Calculated properties

## SrOs2O6 in P-31m
MACE-MPA-0 (machine-learned potential) results
elastic constant C44: 25.84 GPa
highest zone-centre vibration of the computed cell: 571.6 cm⁻¹
Poisson's ratio (Hill average): 0.323
longitudinal speed of sound in a polycrystal: 4.236 km/s
transverse speed of sound in a polycrystal: 2.166 km/s
elastic Debye temperature: 295.1 K

## Ag2ZnSiTe4 in I-4
PBEsol results
hole mass (harmonic mean over directions): 0.158 m_e
shear modulus (Hill average): 18.06 GPa
Young's modulus (Hill average): 48.43 GPa
elastic constant C11: 67.90 GPa
elastic constant C12: 42.85 GPa
elastic constant C13: 43.47 GPa

## Ga8PAs5Sb2 in R3m
PBEsol results
volume: 23.8 Å³ per atom

## LiFe2SiP in I4mm
SevenNet-l3i5 (machine-learned potential) results
lowest optical phonon at the zone centre (negative if imaginary): 171.0 cm⁻¹

## MgMn3SeSTe2 in Pm
MACE-MPA-0 (machine-learned potential) results
remark: not the ground state
lowest optical phonon at the zone centre (negative if imaginary): 43.52 cm⁻¹

## MgZn4S3Te2 in Cm
HSE06 results
energy of formation: -0.90 eV per atom

## InAlMo2O8 in P-3m1, +1% biaxial strain in the (0001) plane, other dimensions held
HSE06 results
theoretical smallest direct gap: 4.205 eV

## Mo4Cr in I4/m
PBEsol results
density of states within about 0.2 eV of the Fermi level: 0.686 states/eV per atom
shear modulus (Hill average): 121.3 GPa
Young's modulus (Hill average): 317.4 GPa
elastic constant C11: 451.1 GPa
elastic constant C12: 212.7 GPa
elastic constant C13: 167.0 GPa

## Ga3B2P3Sb2 in R3m, biaxial ε_∥ = -0.5%, (0001) plane
PBEsol results
remark: without LO-TO splitting
top optical phonon: 681 cm⁻¹

## Zr3S2Se4 in R3, -2% uniaxial strain along [0001]
r2SCAN+D3(BJ) results
lowest optical phonon at the zone centre (negative if imaginary): 66.74 cm⁻¹

## K3PS3 in R3m
GW (G0W0@LDA) results
theoretical smallest direct gap: 4.550 eV

## MgTiZnPt in F-43m
PBEsol results
bulk modulus: 134 GPa

## Hg6S2TeSe3 in P1
PET-MAD-S 1.6 (machine-learned potential) results
transverse speed of sound in a polycrystal: 1.300 km/s
elastic Debye temperature: 141.5 K

## LaLuScAg3 in I4/mmm
HISS results
theoretical band gap: 0.00 eV

## CsAuICl in Cm
SevenNet-0 (machine-learned potential) results
remark: doubtful: it relaxed to a cell whose proportions differ from the given one's by over 8%
volume: 59.7 Å³ per atom

## Sr3CaPb2Sn2O12 in P1
optB86b-vdW results
theoretical band gap: 1.35 eV

## TaAl in P21/m
rev-vdW-DF2 results
density of states within about 0.2 eV of the Fermi level: 0.496 states/eV per atom
mean Fermi velocity: 4.232 10⁵ m/s

## AlRh2Si in P4/mmm
r2SCAN results
density of states within about 0.2 eV of the Fermi level: 0.302 states/eV per atom
mean Fermi velocity: 6.222 10⁵ m/s
Drude plasma energy (mean over directions): 5.875 eV
Drude plasma energy (in the basal plane): 5.259 eV
Drude plasma energy (along c): 6.945 eV
resistivity times mean free path, ρλ (mean over directions): 12.19 10⁻¹⁶ Ω m²

## ScIr2Ga4 in R-3m
r2SCAN results
lattice constant a: 4.317 Å
lattice constant c: 20.85 Å
density: 10.48 g/cm³
mean distance to the nearest neighbour: 2.557 Å

## Al3PAs2 in Pmm2
r2SCAN results
lowest optical phonon at the zone centre (negative if imaginary): 74.67 cm⁻¹
mean lattice thermal conductivity at 300 K: 49.34 W/(m K)
mean lattice thermal conductivity at 300 K with a single isotope of each element: 49.34 W/(m K)

## TaNbS2 in P-31m
PBEsol results
bulk modulus: 209 GPa

## Cd3SnSeTe3 in R3m
optB86b-vdW results
remark: doubtful: it includes the strain energy of another functional's geometry
energy of formation: -0.29 eV per atom

## In3GaP3As in Cm, biaxial ε_∥ = -1.2%, (001) plane
HSE06 results
longest distance from In to its first shell of neighbours: 2.604 Å
strain normal to the (001) plane: 1.005 %

## Na2InPS4 in I-42m
PBEsol results
energy of formation: -0.68 eV per atom